DFT results

## K$_2$O$_4$SiSr (I-42m)
MGGAC results
computed band gap: 4.18 eV